Calculated properties

Within optB86b-vdW, hexagonal SrCu2 (P6/mmm) is found to have a total magnetic moment per atom of 0.00 μB per atom.
Within DFT-r2SCAN, an orthorhombic ordered Hg0.25Zn0.75O(010) slab (Pmn2_1) is found to have a surface formation energy of 0.80 J m⁻².